Task: estimate the r²SCAN+rVV10 result for perovskite CaTiO3 with 1 La_Ca and 1 Li_Ca substitutions in 8 formula units (lowest arrangement found, stress-free, space group Pm, pseudocubic axes a ≤ b ≤ c) (remark: not checked against measurements).
Answer: lattice parameter a 3.808 Å, unit-cell dimension b 3.809 Å, cell parameter along the c axis 3.838 Å and V_cell/Z 55.66 Å3